Computed values

Within r2SCAN+rVV10, the reaction Al-O-H* + LaCp3 → Al-O-La(C5H5)2* + CpH (next cycle's ligand exchange; following O-H* + AlMe3 → O-AlMe2* + CH4 and then O-AlMe2* + H2O → O-AlMe(OH)* + CH4 and then O-AlMe(OH)* + H2O → O-Al(OH)2* + CH4; the grafted Al is bonded to one O and one OH of the surface) on α-cristobalite SiO$_{2}$(101) surface with 4.9 single silanol groups/nm² (slab area 1.63 nm² per cell) (remark: the reference surface relaxed to a lower form; the starting fragment isn't quite the equation's) is found to have a vacuum-referenced highest occupied level of the unreacted slab of -7.58 eV, an E$_{LUMO}$ of the slab vs. vacuum (before the step) of -1.37 eV and a Δμ$_{z}$ per cell at the TS relative to the surface before reaction (z along the outward normal) of 0.07 e Å.